First-principles data

## HfO2 (Pca21), C on O's site next to Si on Hf's site, charge +1, spin 1/2, on the O site with 4 Hf at a mean 2.18 Å, about C1 symmetry, nucleus: O with 3 Hf at 2.02 to 2.14 Å, 3.14 Å from the atom with the most spin
HSE06 hybrid DFT results
remark: the electron may be partly the host's own
isotropic ¹⁷O hyperfine constant A_iso: -7.68 MHz
anisotropic part b of the ¹⁷O hyperfine interaction (A∥ = a_iso + 2b): -3.10 MHz
oxygen-17 quadrupole coupling constant (QCC): 1.26 MHz
quadrupolar asymmetry parameter η_Q: 0.78
net unpaired spin inside the atomic Voronoi polyhedron: 0.024 electrons
PAW-sphere s spin population of the atom: 0.001 electrons

## cubic TaC, diffusion of Ta-site In via Ta vacancies, path: the lowest for long-range travel
RPBE results
remark: not checked against measurements
E_m: 5.04 eV

## c-BN, vacancy-O pair (VN–ON), charge +1, spin 1/2, about Cs symmetry, nucleus: N with 4 B at 1.54 to 1.56 Å, 2.54 Å from the atom with the most spin, mean of 2 alike
HSE06 hybrid DFT results
remark: this charge is never the stable one
principal component of A(¹⁴N) with the smallest absolute value: 10.7 MHz
intermediate-magnitude principal value of the ¹⁴N hyperfine tensor: 10.8 MHz
A(¹⁴N) principal value (largest in magnitude): 16.7 MHz
core-polarization correction to the ¹⁴N Fermi-contact hyperfine coupling: -1.41 MHz

## CoSi (P213), B20 structure, in shear on (001) along [010], other stresses relaxed
r2SCAN meta-GGA results
change in volume when sheared to 16.4% strain: 1.1 %
change in volume when sheared to 17.5% strain: 1.3 %
change in volume when sheared to 21% strain: 1.5 %

## GaN (P63mc, no. 186), Co replacing Ga at a screw-type threading dislocation with a c-type Burgers vector, Burgers vector [0001], line along [0001], lowest core structure found, one defect per 10.4 Å of line
HSE06 on r²SCAN geometries results
remark: the same calculation in r2SCAN missed its lab check in Si
defect–dislocation binding energy at E_F = E_V + 1.36 eV, positive for attraction: 2.11 eV
defect–dislocation binding energy at E_F = E_V + 3.07 eV, positive for attraction: 0.96 eV

## bromellite (BeO), substitutional Er impurity at the Be site (ErBe)
r²SCAN with HSE06 band edges results
remark: this method missed its lab check
lower end of the stable charge-state range: -3 e

## α-cristobalite SiO2(101) with 4.9 OCH3 per nm², C atom (in C2H6In; bonded to 3 H and In; one of 2 alike) of reacted InMe3 (split into C2H6In (on O) and C2H6 (with CH3 from the slab, with no bond to the surface)), coverage 0.61 per nm²
r²SCAN ΔSCF on r²SCAN+rVV10 geometries results
remark: not checked against measurements; other products may be lower
C 1s core-level shift (CLS) referenced to C with 3 H and one In as bonded neighbors in the free TMIn molecule: -1.10 eV
C 1s ΔE_i, initial-state part, relative to C bonded to 3 H and In in gaseous TMIn: -0.21 eV
ΔE_FS(C 1s) relative to C bonded to 3 H and In in gaseous InMe3: -0.89 eV

## α-Al2O3 (R-3c), Si on Al's site next to Si on Al's site, charge -2, C3 symmetry, local vibrational mode: the 2nd highest of 2
r2SCAN meta-GGA results
remark: may lie within the host's longitudinal optical band
KE(O)/KE(mode) for O at 1.64 Å from defect Si (maximum over 3 such atoms): 0.20
mode kinetic energy fraction on O at 1.64 Å from the defect Si atom (2nd highest value among 3 such neighbors): 0.20
kinetic energy distribution (KED) fraction for the 3rd most contributing of 3 O atoms located 1.64 Å from the defect Si: 0.19
fraction of the mode's kinetic energy localized on the defect's Si atom: 0.17
fractional contribution to the mode kinetic energy from one Si neighbor 2.15 Å from the defect's Si: 0.05

## Si(110)/SiO2/HfO2 stack, Hf atom (bonded to 6 O at 1.95 to 2.33 Å; 3.3 Å from the defect's centre; 3.3 Å into the amorphous HfO2 from the SiO2/HfO2 interface nearest the channel's lower face) at an O vacancy (charge 0; 4.8 Å into the amorphous HfO2 from the SiO2/HfO2 interface nearest the channel's upper face) in a stack
HSE06 ΔSCF results
remark: atoms' shifts narrowly missed their lab check; one small model of the interface; without the defect, a final state kept from drawing electrons into an empty level; a final state kept from drawing electrons into an empty level; the frozen core made Hf's shifts 21% too large in test molecules
E_B(Hf 4f, with defect) − E_B(Hf 4f, same atom without defect): -0.13 eV

## CH2OH on MeCp-covered Ir(111) (MeCp coverage 1.9 nm⁻²), 1.61 nm² cell
rev-vdW-DF2 results
nearest-neighbour C_ads–Ir_surf distance: 2.09 Å
C–H bond distance in the adsorbate: 1.10 Å
C–O bond distance in the adsorbate: 1.47 Å
O–H bond distance in the adsorbate: 0.98 Å

## a-InGaO (In:Ga = 1:1), O atom (bonded to 1 In and 2 Ga; 2.68 Å from the defect) at an O vacancy holding one H (charge -1; as H on metal; the missing O was bonded to 3 In and 1 Ga; nearest metals Ga at 1.9 Å, In at 2.4 Å, In at 2.6 Å, In at 2.7 Å and In at 3.1 Å)
HSE06 on r²SCAN geometries results
remark: such values missed their lab check; a learned potential made the glass; it may ionize in a larger cell; metals trap two of the electrons, and in HSE06 such forms are almost never as stable as charge +1; includes a lasting rearrangement of the glass
¹⁷O QCC (C_Q): 6.16 MHz

## beta-Si3N4, vacancy-C pair (VN–CN), on the N site with 3 Si neighbours at a mean 1.74 Å and the N site with 3 Si neighbours at a mean 1.74 Å, net spin 0 μB at charge -2 and 1 μB at charge -3
r2SCAN meta-GGA results
remark: the pair isn't bound at some charges; such energies were too low in their lab check
vertical optical transition energy for electron ionization at q = -3: 1.00 eV
vertical emission energy for radiative capture of a hole by the defect in charge state -3: 3.99 eV